Simulation summary

| Formula | Space group | Functional | Remark | DOS near E_F (about ±0.2 eV) [states/eV per atom] |
|---|---|---|---|---|
| Ni6InBi | Pmm2 | GGA-PBEsol | doubtful | 0.840 |